Simulation summary

[PBEsol on r²SCAN geometries] zirconium diboride (P6/mmm), Li dissolved, chemical potentials bounded by the elemental phases or spontaneous vacancy formation, competing compounds not considered (remark: not checked against measurements; may not be converged with the cell's size; this route is in doubt): Q_int (equilibrium, Zr-rich, from the most stable site) = 3.41 eV, Q_int (equilibrium, B-rich, from the most stable site) = 6.65 eV
[optB88-vdW//rev-vdW-DF2] adsorbed CH3CHOH on Ru(0001) with preadsorbed C2H5 at 4.9 per nm², surface cell area 1.02 nm² (remark: the same calculation in rev-vdW-DF2 missed its lab check on clean surfaces; the layer has a lower arrangement that the search missed; the search may have missed a lower arrangement of the layer): formation energy referenced to gas-phase CH4, H2O and H2 = 1.73 eV, change in E_ads with respect to the pristine surface (positive = less strongly bound) = 0.48 eV
[r²SCAN] 3C-gallium phosphide, Pd replacing Ga, total magnetization (μB): 3 for q = 0, 2 for q = -1 (remark: the spin is unsure; such energies were too low in their lab check): vertical emission energy for radiative capture of an electron by the defect in charge state 0 = 1.07 eV, vertical photoionisation energy for electron release from charge state -1 = 1.40 eV, vertical emission energy for radiative hole capture at charge state -1 = 0.45 eV, vertical photoionisation energy for hole release from charge state 0 = 0.78 eV
[r²SCAN+rVV10] a-SiO2 with a free-OH surface coverage of 1.4 groups/nm², etch step (*O)SiF3 + HF(g) → *OH + SiF4(g) (HF breaking the last Si-O back bond; once the site has reacted with 2 HF), Si center with bond distances of 1.56, 1.57 and 1.58 Å to F and 1.59 Å to O before reaction, 1.59 Å bond cleaved, 1.45 nm² simulation cell (remark: one patch of a glass that a learned potential made; one site of one small amorphous model; the surface is metastable, as it has a lower form): E_HOMO − E_vac of the slab before reaction = -7.97 eV, lowest unoccupied level of the slab relative to the vacuum level before reaction = -2.32 eV, change in surface-normal dipole per cell at the TS vs. the pre-reaction surface (outward positive) = -0.06 e Å
[PBE0-D3(BJ) on r²SCAN+rVV10 geometries] amorphous InGaZnO4, reaction In-O + HCl → In-Cl + H-O of one molecule with one In-O bond, at one 2.09 Å bond picked for a low transition state and for a low product, with the attacked In bonded to 5 O, and the leaving O to 1 Zn and 2 In at angles of 93° and 132° to the bond (remark: a learned potential made the glass): calculated band gap at Γ of the host cell before the molecule is added = 3.42 eV
[r²SCAN] hexagonal lanthanum oxide, Ge replacing La next to Ge replacing La, charge state -2, at the O site coordinated by 4 La at 2.37–2.45 Å (remark: such values missed their lab check): O 1s XPS binding energy shift from the pristine host (initial-state approximation, one atom 1.0 Å away from the defect center) = 0.04 eV, O 1s XPS binding energy shift from the pristine host (initial-state approximation, one atom 2.6 Å away from the defect center) = -0.40 eV, O 1s XPS binding energy shift from the pristine host (initial-state approximation, one atom 2.8 Å away from the defect center) = 0.30 eV, O 1s XPS binding energy shift from the pristine host (initial-state approximation, one atom 3.0 Å away from the defect center) = 0.38 eV, O 1s XPS binding energy shift from the pristine host (initial-state approximation, one atom 3.2 Å away from the defect center) = -0.47 eV, O 1s XPS binding energy shift from the pristine host (initial-state approximation, one atom 3.3 Å away from the defect center) = -0.21 eV
[detailed balance with unit sticking on rev-vdW-DF2] Al(CH3CH(CH2)CH3)2(acac) adsorbed on Al-terminated NiAl(100), acac: acetylacetonate (remark: this method missed its lab check on binding energies): log10 k_des(200 °C) in s⁻¹ = -15.5, log10 k_des(300 °C) in s⁻¹ = -9.1, log10 k_des(400 °C) in s⁻¹ = -4.6
[r²SCAN ΔSCF on r²SCAN+rVV10 geometries] bare Co(0001), surface Co atom (bonded to 9 Co, and to 2 C of the adsorbate; 0.2 Å above the adsorbate-free surface's top heavy atom; one of 2 alike) beside intact adsorbed benzotriazole, coverage 1.19 per nm² (remark: its lab check passed, but had no case like this; its calibration, in a metal, may not carry over; about the mean of a spin-split line): binding energy of the Co 2p3/2 photoemission line (zero at the Fermi level, calibrated using one measured line) = 778.30 eV
[r²SCAN on r²SCAN+rVV10 geometries] O(2×1)/Mo(110) with threefold-hollow adsorption at θ_O = 0.5, surface Mo atom (bonded to 2 O and 10 Mo, and to N of the adsorbate; 1.0 Å below the adsorbate-free surface's top heavy atom) beside the adsorbed product of the step SiH3(NiPr2) → SiH3* + NiPr2*, adsorbed at a surface density of 0.89 × 10¹⁴ per cm² (remark: the product may have lower forms): Bader charge on Mo in the ground state = 0.88 e, net Bader charge of the core-ionized molybdenum atom, core-hole charge included = 0.41 e
[r²SCAN+rVV10] AlN(000-1) covered with H, neutral Sb atom on N's site, top layer 75% H-covered, surface cell of 1.00 nm² (remark: includes a rearrangement of the surface): change in the cell's outward dipole (with Sb in the top atomic layer (a covered site), from the slab with Sb in the fifth atomic layer) = -0.44 e Å, change in the cell's outward dipole (with Sb in the top atomic layer (a threefold site), from the slab with Sb in the fifth atomic layer) = -0.59 e Å, change in the cell's outward dipole (with Sb in the third atomic layer, from the slab with Sb in the fifth atomic layer) = -0.26 e Å
[r²SCAN+rVV10] a free-standing (001) film of 6 cation layers cut from polar orthorhombic (Pca21) ZrO2, polar axis c, 1×2 cell, with 2 × (OH⁻ added on the positive face and H⁺ added on the negative face), doped with 2 Sc for Zr and 1 O vacancy per 53 Å² cell, dopants in the middle layers (remark: not checked against measurements; the doped film is only metastable; includes a lasting rearrangement of the host): average ECN of Sc = 5.8, avg. bond length (Sc) = 2.136 angstrom, mean net atomic charge of Sc from Bader analysis = 2.11 e, smallest scandium–scandium spacing = 3.33 angstrom, separation of the closest Sc–V_O pair = 2.05 angstrom, average change in host bond vectors far from the dopant sites = 0.14 angstrom
[rev-vdW-DF2] p(2×2)-O on Ir(111) at a quarter monolayer in fcc hollows, band of the Ru-C stretch of CH bonded to two C and Ru (mixed with the skeletal bend at C bonded to three C and Ru; skeletal bend at CH bonded to two C and Ru; 5 modes per cell) at the reacting site after the step Ru(EtCp)2 → C14H17Ru* + H* (Ru(EtCp)2 dissociates at a C-H bond of an ethyl's CH3), cell area 1.0 nm² (remark: not checked against measurements; the product may have lower forms): I_IR per cell (E ⊥ surface) = 9.4 km/mol
[HSE06 on r²SCAN geometries] amorphous gallium zinc oxide with an atomic Ga:Zn ratio of 1:5, O atom (bonded to 4 Zn at 1.96 to 2.07 Å), pristine structure from quench run 4 (remark: such values missed their lab check; a learned potential made the glass): C_Q(¹⁷O) = 1.84 MHz
[PBEsol on HSE06 geometries] rutile TiO2 (P42/mnm), Mo on Ti's site, charge -1, spin 3/2, about D2h symmetry, nucleus: Mo with 6 O at 2.05 to 2.06 Å, part of the defect and with the most spin: site spin magnetisation (Voronoi-cell integration) = 1.777 electrons
[r²SCAN molecular dynamics] bare NiSi(010), in the setting Pnma, whose b is the shortest axis, recoil ejection of Si from the surface, kick 25° from the outward normal at a random open azimuth to the Si atom, which has 4 Si-Ni and 1 Si-Si bonds to the surface and lies 0.01 Å below the highest atom, 1.13 nm² cell at 0 K (remark: not checked against measurements; a weaker kick sends it skimming sideways, and might free it in the end): E_th for recoil ejection = 8.69 eV, E_th(recoil)/E_removal(frozen atoms) = 1.41
[PBEsol on r²SCAN+rVV10 geometries] freestanding (100)-oriented antipolar Pbca Hf0.5Zr0.5O2 thin film with a thickness of 6 cation layers, indexed using lattice parameters 10.0, 5.2 and 5.1 Å, alternating planes of hafnium and zirconium, uptake of 3 H2O per 27 Å² cell on each face (remark: the same calculation in r2SCAN+rVV10 missed its lab check; the bare film is only metastable): energy of adsorption on the initially bare film, per H2O (negative when energetically favoured) = -1.313 eV
[PBEsol ΔSCF on r²SCAN+rVV10 geometries] bare wurtzite ZnO(10-10), O atom (bonded to H and C, and to Zn of the surface; donating an H bond to O) of intact adsorbed EtOH, coverage 0.75 per nm² (remark: not checked against measurements): O 1s core-level shift relative to O bonded to H and C in gaseous EtOH = -0.89 eV
[rev-vdW-DF2] bare Al(111), ordered monolayer of the thiol C6HF5S (R-SH → RS* + ½ H2, R = pentafluorophenyl), 3.63 molecules per nm², 2 per cell (remark: this kind of calculation missed its lab check): film thickness from the topmost atom of the uncoated substrate to the topmost atom of the monolayer, ignoring hydrogen = 6.8 angstrom
[PBEsol on HSE06 geometries] hexagonal germanium dioxide, F replacing O next to Si replacing Ge, charge 0, spin 1/2, about C1 symmetry, nucleus: Ge with 3 O at 1.77 to 1.78 Å, with the most spin (remark: this charge is never the stable one; the isotropic part lacks core polarization): isotropic ⁷³Ge hyperfine constant = -683 MHz, uniaxial part (A∥ − A_iso)/2 of the Ge-73 hyperfine tensor = -15.7 MHz
[r²SCAN + harmonic transition-state theory] oxygen vacancy close to the interface between amorphous Al2O3 and (-201) β-Ga2O3, 1.4 Å into the amorphous Al2O3 from interface 1, total charge +2, reaction: H in the O vacancy + H on a nearby anion → the vacancy + H2 (remark: one path at one site in one model; only H's modes are counted; no tunnelling; not checked against measurements): k_H/k_D for the forward reaction at 125 °C = 3.1, k_H/k_D for the forward reaction at 400 °C = 2.1, k_r,H/k_r,D at 125 °C = 1.8, k_r,H/k_r,D at 400 °C = 1.9
[r²SCAN-D4/SMD//B3LYP-D4] the aqueous cleavage of the Si-N bond of Si(NH2)(OH)2-NHSiH3 (a cluster model of silicon nitride) by HO2⁻ (keeping its O-O bond), 3 further explicit waters, etchant at 1 mol/L, associative path (remark: this method missed its lab check): ΔG of the product complex vs. separated reactants (25 °C) = -31.0 kJ mol⁻¹
[PBEsol on HSE06 geometries] zinc-blende SiGe, Ga replacing Si next to Ga replacing Si, ordered alloy, charge state -1, S = 1/2, approximately C_2v symmetry (remark: the cell is far too small for this state): summed spin population Σρ(Ga) = 0.07 electrons, summed spin population Σρ(Ge) = 0.53 electrons, summed spin population Σρ(Si) = 0.40 electrons
[LAK with a full core hole on r²SCAN geometries] amorphous In-Ga-Zn oxide (In:Ga:Zn = 2:1:1), O atom (neighbours In at 2.01 Å (which has 5 O), In at 2.12 Å (4 O), In at 2.15 Å (6 O); 3.02 Å from the defect) at an O vacancy (charge 0; the missing O was bonded to 3 In and 1 Ga; nearest metals In at 1.8 Å, Ga at 1.9 Å, In at 2.6 Å, In at 3.4 Å and In at 3.6 Å) (remark: such values missed their lab check; a learned potential made the glass): E_onset(with defect) − E_onset(without defect) for the same atom's O K-edge absorption = -0.75 eV, ΔE_centroid (O K-edge XAS, relative to the same atom without the defect) = 0.02 eV
[r²SCAN molecular dynamics] disilicon dinitride oxide, Si primary knock-on atom (PKA), sinoite structure, c < b < a, PKA with 3 N and 1 O nearest neighbours, 200 atoms at 0 K, launch direction about 3° from a bond, pointing toward that neighbour, 3° from the closest bond, 97° from c, closest pass 0.1 Å to the O atom 1.6 Å ahead, a single trajectory at a recoil energy of 32.6 eV: potential energy relative to the perfect crystal at 415.71 fs = 11.76 eV